DFT results

Co2Au3In2Bi (Pmm2) | PET-OMat-S (machine-learned potential) | mean atomic volume: 19.6 Å^3/atom
ZrWS3Se (Pm, #6), uniaxial strain ε = +3% along [001] | GFN1-xTB (tight binding) (remark: doubtful: it relaxed to a cell whose proportions differ from the given one's by over 8%) | mean atomic volume: 20.1 Å^3/atom
BaMgZn2 (R3m), -1% uniaxial strain along [0001] | PBEsol | mean atomic volume: 26.3 Å^3/atom
CaWSe4 (P2/c, #13) | PBEsol | mean atomic volume: 24.3 Å^3/atom
Ni3Al5 (C2/m, #12), ε_biax = +1.5% in the (001) plane | PET-OMat-S (machine-learned potential) | mean atomic volume: 13.5 Å^3/atom
Bi2O2S (Pnnm, #58) | PBEsol | mean atomic volume: 17.4 Å^3/atom
Pb2ZnSnTe4 (P4/mmm), at 1 GPa | r2SCAN | mean atomic volume: 31.1 Å^3/atom
Rh4Co5Ni (P-6m2, #187), uniaxial strain ε = +2% along [11-20] | PET-OMat-S (machine-learned potential) | mean atomic volume: 12.5 Å^3/atom